crystal; case; theory; remark; total net spin on iridium atoms [electrons]; total net spin on oxygen atoms [electrons]; total net spin on titanium atoms [electrons]
rutile (titanium dioxide); Ir(Ti) center, q = +3, S = 1, near-D2h (mmm) point group; r²SCAN on HSE06 geometries; the ground state is unsure; 0.97; 0.99; 0.04